Crystal	Space group	System	Method	Remark	Electron effective mass [m_0]
ZrWN2O2	Pc	-	LAK	-	0.79
YBr3	C2/m	sheet, 3 layers	PBE+D3(BJ)	doubtful	1.03
Ga3AlP3Sb	Pmm2	-	PBEsol	doubtful	0.17
Al6PAs5	Pm	-	mBJ	-	0.35
YInSi2O7	C2	-	revPBE	-	0.49
MgIn2Se4	R-3m	-	PBEsol+D3	doubtful: the gap is so narrow that the bands may be inverted	0.08
Sn2SSe3	Pc	nanosheet, 2-layer slab	rev-vdW-DF2	doubtful	0.33
Sc6AlInN8	Pmm2	-	PBEsol	-	0.23
Cd2GeSiO6	P21/c	-	PBEsol	-	0.23
Li3AlGa2O6	C2/m	-	PBEsol	-	0.45
Na2Li4MnCl8	I4/mmm	-	PBE	doubtful	6.57
MgZnSnGeO6	R3	-	PBE+D3(BJ)	-	0.26
InGaS2	R3m	-	rev-vdW-DF2	-	0.15
LuSc5Ta2O14	C2	-	r²SCAN	doubtful	2.23
In2SeS	Pm	nanosheet, number of layers: 1	PBE+D3(BJ)	-	0.22
3R-WS2	R3m	-	GLLB-SC	doubtful	0.58